Computed values

Compound  System  Theory  Remark  ⁶⁷Zn C_Q [MHz]
a-GaZnO (Ga:Zn = 1:5)  Zn atom (bonded to 4 O; 3.80 Å from the defect) at an O vacancy holding one H (charge -1; as H on metal; the missing O was bonded to 1 Ga and 2 Zn; nearest metals Ga at 1.5 Å, Zn at 1.5 Å, Zn at 1.9 Å, Zn at 3.1 Å and Zn at 3.2 Å)  LAK on r²SCAN geometries  such values missed their lab check; a learned potential made the glass; it may ionize in a larger cell; metals trap two of the electrons, and in HSE06 such forms are almost never as stable as charge +1  -19.6